cubic ordered CdTe$_{0.75}$S$_{0.25}$ (space group P$\bar{4}$3m, No. 215)
functional: PET-OMAD-S (machine-learned potential)
energy of mixing from CdTe and CdS in the F-43m structure: 24.67 meV/atom

tetragonal ordered CdTe$_{0.5}$S$_{0.5}$ (space group P$\bar{4}$m2, No. 115)
functional: SCAN+rVV10
energy of mixing from CdTe and CdS in the F-43m structure: 37.27 meV/atom